DFT results

the Ga2Ir3Fe (101) surface (P4/mmm) (5.7 Å thick) was studied in PBEsol+DMFT, where its calculated band gap equals 0.00 eV. Neutral aluminum on the silver site (Al_Ag) (next to 6 Ag, 1 Al and 7 Mg) in AlAg6Mg5 (C2/m) (24-atom supercell, referenced to the pure elements) was studied in DFT-r2SCAN, where its formation energy equals 0.67 eV. the Hg2Rb4O (110) surface (C2/m) (4.1 Å thick) was studied in DFT (LDA), where its work function equals 2.50 eV. Within DFT-HSE06, the IrCs2ClBr5 (100) surface (I4mm) (7.4 Å thick) is found to have an ionization energy of 6.86 eV. Within PET-OMat-S (machine-learned potential), GaPdRuZr (I-4m2) is found to have a shear modulus (Hill average) of 55.52 GPa, a Young's modulus (Hill average) of 150.0 GPa, an elastic constant C11 of 207.4 GPa, an elastic constant C12 of 143.8 GPa, an elastic constant C13 of 147.9 GPa and an elastic constant C33 of 212.7 GPa. A (001) film of MgPd2As (about 8 Å thick (on the ordered crystal's own axes), with Cd for the outermost Mg) was studied in HSE12s, where its calculated band gap equals 0.00 eV. Within DFT-r2SCAN, a neutral Na vacancy (4-fold site) in Na4AuCoO5 (Cmcm) (44-atom cell) is found to have a net spin moment of the cell of 17 μB and a largest spin moment on one atom of 2.941 μB. The neutral vanadium vacancy (Vac_V) (14-fold site) in Al2V6C (Immm) (supercell size: 36 atoms) was studied in DFT-r2SCAN, where its density of states within about 0.4 eV of the Fermi level equals 0.735 states/eV per atom. Within r2SCAN+D3(BJ), the neutral tin vacancy (V_Sn) (4-fold site) in Sn2Ge3SiN8 (R3m) (supercell size: 28 atoms) is found to have a calculated widest gap near the Fermi level of 0.490 eV and a calculated gap between filled and empty levels of 0.000 eV. Ag2AuPt (C2/m) was studied in DFT-r2SCAN, where its lattice constant a equals 9.616 Å, its lattice constant b equals 2.864 Å, its lattice constant c equals 4.919 Å, its density equals 15.14 g/cm³, its mean distance to the nearest neighbour equals 2.835 Å and its β of the conventional cell equals 100.3 °. Within DFT-r2SCAN, Ti7HfC2N2 (Pmm2) is found to have a lattice constant a of 3.108 Å, a lattice constant b of 7.033 Å and a lattice constant c of 7.182 Å. Within rVV10, GeBi2S2Te2 (R3m) is found to have a formation energy of -0.29 eV per atom. A bismuth substitutional on niobium (Bi_Nb) in Heusler AlRu2Nb (12.5% Bi doping) was studied in DFT-r2SCAN, where its lattice constant a equals 6.174 Å, its mean distance from the doped site to its 8 nearest neighbours equals 2.702 Å and its change in volume per atom equals 0.957 %. A germanium substitutional on phosphorus (Ge_P) in NaCsPH (P3m1) (11.1% Ge doping) was studied in DFT-PBEsol, where its net spin moment of the cell equals 1 μB and its largest spin moment on one atom equals 0.058 μB. the VRb2Cl4Br2 (101) surface (I4/mmm) (11.5 Å thick) was studied in DFT-r2SCAN, where its calculated band gap equals 0.57 eV. A tin substitutional on antimony (Sn_Sb) (site 2 of 2) in SbS2 (C2/m) (substitution level 1/12) was studied in rVV10, where its substitution energy equals 0.09 eV.